Computed values

Formula  Symmetry  System  Method  Remark  Result  experiment
V6GaSb  Pm-3, cubic  on the lattice of V6SnSb  hybrid DFT (HSE06)  -  density of states within about 0.2 eV of the Fermi level 0.899 states/eV per atom  -
K3BiSe4  C2/m, monoclinic  on the lattice of Ag3BiSe4  rev-vdW-DF2  -  density of states within about 0.2 eV of the Fermi level 0.731 states/eV per atom  -
Cs2CdGeS4  I-4, tetragonal  -  SCAN+rVV10  -  computed band gap 2.54 eV  -
ordered Ta0.25Nb0.75Pd  I4/mmm, tetragonal  -  DFT (r2SCAN)  -  density of states within about 0.4 eV of the Fermi level 0.719 states/eV per atom; highest zone-centre vibration of the computed cell 237.8 cm⁻¹; energy of mixing from NbPd and TaPd in the P4/mmm structure -1.740 meV/atom  -
KLiTe  P-6m2, hexagonal  -  WC  -  electron effective mass 0.25 electron masses  -
MgZn4Se3Te2  Cm  +2% biaxial strain in the (001) plane, other dimensions held  PBEsol+D3  -  computed band gap 1.17 eV  -
Rb2K2SeS  Pmn21  +1% biaxial strain in the (010) plane  hybrid DFT (HSE06)  -  computed band gap 3.04 eV  -
SnPb4S2Te3  Cm, monoclinic  -  N12-SX  -  computed smallest direct gap 0.777 eV  -
Hg7S3Te4  Imm2, orthorhombic  -  DFT (r2SCAN)  without LO-TO splitting  highest zone-center phonon 255 cm⁻¹  -
Y2LaCu  P4mm, tetragonal  -  DFT (r2SCAN)  -  density 5.494 g/cm³; mean distance to the nearest neighbour 3.165 Å; lattice constant a 3.578 Å; lattice constant c 8.977 Å; mean distance from the Y site to its first shell of neighbours 3.540 Å  -
ordered In0.5Al0.5N  P3m1, trigonal  -0.5% biaxial strain in the (11-20) plane  GW (G0W0 from r²SCAN)  -  computed smallest direct gap 2.199 eV  In0.5Al0.5N (alloy, wurtzite, P63mc): optical gap 2.56 eV (film, sputtered on sapphire, degenerate n-type 10^20-10^21 cm-3, Burstein-Moss shifted)
ordered Mg0.5Zn0.5Sc  P4mm, tetragonal  -  WC  -  formation energy -0.13 eV per atom  -
BaGeO3  R-3, rhombohedral  +0.5% biaxial strain in the (11-20) plane  r²SCAN+D3(BJ)  -  mean electronic relative permittivity 3.845; long-wavelength refractive index (mean over directions) 1.961  unstrained BaGeO3 (hexagonal): refractive index 1.678 (at 589 nm, least principal value)
Ir2CuNiAl4  C222  -  hybrid DFT (HSE06)  -  volume 13.1 Å³ per atom  -
Sc2GeSe  P63/mmc  -  MACE-MPA-0 (machine-learned potential)  -  formation energy -1.24 eV per atom  -
beta-MoSi2  P6222  +1.8% shear strain between [1-100] and [0001]  r²SCAN+D3(BJ)  doubtful: the gap is so narrow that the bands may be crossed or inverted  computed smallest direct gap 0.703 eV  -
Mn2FeIn  F-43m, cubic  -  DFT (r2SCAN)  not the ground state; doubtful; without LO-TO splitting  highest zone-center phonon 212 cm⁻¹  -
HfTiO  P3m1  -  DFT (r2SCAN)  -  volume 13.8 Å³ per atom  -
La2CuSi  Fm-3m  -  hybrid DFT (HSE06)  doubtful: it includes the strain energy of another functional's geometry  formation energy -0.44 eV per atom  -
Y6ZnGeN8  P-42m, tetragonal  -  DFT (PBEsol)  -  volume 16.2 Å³ per atom  -
Ca2AlSi3  Imm2, orthorhombic  -  hybrid DFT (HSE06)  doubtful: it includes the strain energy of another functional's geometry  formation energy -0.35 eV per atom  -
NaK2I3  I4/mmm, tetragonal  -  TM  -  computed band gap 3.92 eV  -
LaTi2Si2C  P4/mmm, tetragonal  -  DFT (r2SCAN)  -  volume 17.0 Å³ per atom  -
In2Se  C2/m, monoclinic  on the lattice of In2Te  PET-OMat-S (machine-learned potential)  doubtful: it relaxed to a cell whose proportions differ from the given one's by over 8%; without LO-TO splitting  highest zone-center phonon 124 cm⁻¹  -